Calculated properties

| Crystal | Space group | System | Functional | Remark | Result |
|---|---|---|---|---|---|
| Ge2Ga2O5 | P-3m1 | - | rev-vdW-DF2 | - | directional harmonic mean hole mass ⟨1/m$_h$*⟩⁻¹ 1.085 m_0 |
| EuCdSTe | R3m, no. 160 | - | SCAN | - | magnetic moment 1.8 μ_B/atom |
| Na$_2$CuF$_4$ (sodium copper fluoride) | P2$_1$/c, no. 14 | - | PBE+U | doubtful | directional harmonic mean hole mass ⟨1/m$_h$*⟩⁻¹ 3.828 m_0 |
| Cu$_2$NF | P-4m2, no. 115 | at a pressure of 5 GPa | LDA | - | density of states N(E) averaged over approximately E$_F$ ± 0.2 eV 0.296 states/eV per atom; Fermi velocity averaged over the Fermi surface 3.784 10⁵ m/s |
| NbMoN$_2$ (niobium molybdenum nitride) | P6$_3$/mmc, no. 194 | biaxial ε$_∥$ = -3%, (0001) plane | GGA-PBE | - | (0001) out-of-plane strain 1.423 % |
| GeSi$_5$ | Pmma, no. 51 | at a pressure of 4.5 GPa | AM05 | - | calculated band-gap energy 0.4 eV |
| YAgSTe | Pmm2, no. 25 | under biaxial strain of +2% in the (001) plane, other dimensions fixed | GGA-PBEsol | - | total energy per atom referenced to zero strain 6.911 meV/atom; mean in-plane stress (negative in compression) 2.403 GPa |
| BaSrZrSnO$_6$ | Pmmm, no. 47 | - | r²SCAN | doubtful | directional harmonic mean hole mass ⟨1/m$_h$*⟩⁻¹ 1.212 m_0 |
| PtNiSi$_2$ (platinum nickel silicide) | Pmc2$_1$, no. 26 | +3.6% uniaxial deformation along [010] | GGA-PBEsol | - | average volume per atom 13 A^3/atom |
| BaSnN$_2$C$_2$S$_2$Cl$_2$ | Pm, no. 6 | biaxial ε$_∥$ = +0.8%, (001) plane | GGA-PBE | doubtful | directional harmonic mean hole mass ⟨1/m$_h$*⟩⁻¹ 0.999 m_0 |
| ordered MgSn$_{0.75}$Si$_{0.25}$P$_2$ | P3m1, no. 156 | - | GGA-PBE | - | lowest zone-center optical phonon frequency (negative if imaginary) 54.54 1/cm |
| HfSiC2 | P63mc | - | LDA | - | directional harmonic mean hole mass ⟨1/m$_h$*⟩⁻¹ 0.349 m_0 |
| hexagonal GaS | - | biaxial ε$_∥$ = +4.5%, (0001) plane | PBE+D3(BJ) | - | (0001) out-of-plane strain -2.515 % |
| RbSnBr$_3$ (rubidium tin bromide) | Pm-3m, no. 221 | - | PBE0@PBE | - | calculated direct gap E$_g$,dir 1.600 eV |
| Fe$_3$GeS$_4$O | P-6m2, no. 187 | - | GGA-PBEsol | - | density of states N(E) averaged over approximately E$_F$ ± 0.2 eV 1.107 states/eV per atom; spin polarisation of the electronic states near the Fermi level -48.18 %; maximum spin magnetic moment on a single atom 3.140 μ_B |
| VSnS$_4$ (vanadium tin sulfide) | P-3m1, no. 164 | - | PBE+D3(BJ) | - | average volume per atom 20 A^3/atom |